When a (100) film of Au4Cu5Zn (about 13 Å thick (on the ordered crystal's own axes), with Hg for the outermost Au) is calculated with HSE06 hybrid DFT, the work function is 4.17 eV. We ran GGA-PBEsol on the (101) surface of W5Ir4Ni (space group P4/mmm) (10.8 Å film) and found that its work function is 4.57 eV. When Cu2Ru3O8(100) surface (space group C2/m, monoclinic) (14.1 Å film) is calculated with GGA-PBEsol (remark: doubtful), the work function is 5.36 eV. We ran GGA-PBEsol on V3B4(010) surface (space group Immm, orthorhombic) (7.5 Å film) and found that its work function is 4.66 eV. When a (100) slab of CaCuP2 (about 10 Å thick (on the ordered crystal's own axes), with Sr for the outermost Ca) is calculated with GGA-PBEsol, the work function is 3.71 eV. We ran GGA-PBEsol on Hf4MoGe3(101) surface (space group I4/mcm, tetragonal) (4.7 Å film) and found that its work function is 3.88 eV. When VSn2(101) surface (space group I4/mcm, tetragonal) (4.1 Å film) is calculated with HSEsol (remark: doubtful), the work function is 4.20 eV. We ran GGA-PBEsol on the (010) surface of Hf4CN (space group Cmmm) (15.1 Å film) and found that its work function is 3.48 eV. We ran HSE06 hybrid DFT on AuCuSn2(10-10) surface (space group P-3m1, trigonal) (11.0 Å film) and found that its work function is 4.40 eV. We ran HSE12s on Mg3Si2(100) surface (space group P43212, tetragonal) (10.4 Å film) and found that its work function is 3.56 eV. When a (001) slab of ZrTaSi (about 7 Å thick (on the ordered crystal's own axes), with Ti for the outermost Zr) is calculated with r2SCAN meta-GGA, the work function is 3.79 eV. We ran r2SCAN meta-GGA on CrRu2(100) surface (space group C2/m, monoclinic) (9.3 Å film) and found that its work function is 4.39 eV. We ran GGA-PBEsol on the As_Se defect (site 3 of 3) in a sheet of In8Te2Se3S3 (1 in 6) (remark: doubtful) and found that its work function is 5.45 eV. When Y2NiZn(110) surface (space group P4/mmm, tetragonal) (7.2 Å film) is calculated with GGA-PBEsol, the work function is 3.40 eV. We ran r2SCAN+SOC on the (11-20) surface of AgCu6 (space group R-3) (10.2 Å film) and found that its work function is 4.46 eV. When TaW6(100) surface (space group I4/mmm, tetragonal) (4.8 Å film) is calculated with GGA-PBEsol, the work function is 4.20 eV.